Simulation summary

[DFT (PBEsol)] RuAl (space group Pm-3m), [1-10] step on the (110) surface, unreconstructed, one layer high, from the vicinal (4 4 -1) surface with terraces 11.9 Å wide, second lowest-energy edge termination in PBEsol at midway chemical potentials, whose least coordinated atom is Ru with 7 neighbours, with 0.5 fewer Al atoms per period than the crystal and its terraces would have, mean over the Al atoms with 10 neighbours within 3.09 Å: atomic shift from the bulk-truncated position perpendicular to the vicinal plane (positive toward the vacuum) = -0.02 angstrom, mean bond strain with respect to the bulk crystal = -0.6 %